Ag2CS3 (space group P2_1/m) by HSEsol → harmonic mean of the directional hole effective masses 0.419 mₑ
CuNbO3 (space group C2/m), +2% biaxial strain in the (001) plane by GW (G₀W₀@r2SCAN) → computed electronic band gap 2.27 eV; vs observed: unstrained CuNbO3 (C2/m): band gap 2.0 eV (approximate value)
K2Al2Se3Te (space group C2) by r2SCAN meta-GGA → atomic volume 30.7 Å^3/atom
Zr2TiV3O2 (space group Imm2) by DFT (PBEsol) → heat of formation -1.21 eV atom⁻¹